Within one-shot HSE06 on r2SCAN+rVV10 orbitals and geometries, a freestanding (111)-oriented monoclinic Hf₀.₅Zr₀.₅O₂ (P21/c) thin film with a thickness of 8 cation layers (Hf and Zr in alternate planes, bare) (remark: this method missed its lab check; the k-mesh can miss a band edge) is found to have a mean bulk-based ionization potential (IP) of the top and bottom surfaces of 8.04 eV.
Within one-shot HSE06 on r2SCAN+rVV10 orbitals and geometries, a free-standing (111) film of 5 cation layers cut from monoclinic (P21/c) ZrO2 (with 1 × (O added as a peroxide) on each face per 49 Å² cell) (remark: not checked against measurements; the k-mesh can miss a band edge) is found to have a mean IE of the two faces of 7.46 eV, a mean electron affinity of the two faces of 2.69 eV and a calculated energy gap (counting any surface states) of 4.77 eV.
a freestanding (100)-oriented monoclinic HfO₂ (P21/c) thin film with a thickness of 6 cation layers (with 1 × (O replaced by 2 F) on each face per 27 Å² cell) was studied in HSE06 on r2SCAN+rVV10 geometries (remark: this method missed its lab check; the k-mesh can miss a band edge), where its mean bulk-based ionization potential (IP) of the top and bottom surfaces equals 9.93 eV.
a freestanding anatase (I41/amd) TiO₂ (001) slab with 6 cation layers (at +2% biaxial strain, bare) was studied in HSE06 on r2SCAN+rVV10 geometries (remark: this method missed its lab check; the k-mesh can miss a band edge), where its mean bulk-based ionization potential (IP) of the top and bottom surfaces equals 7.76 eV.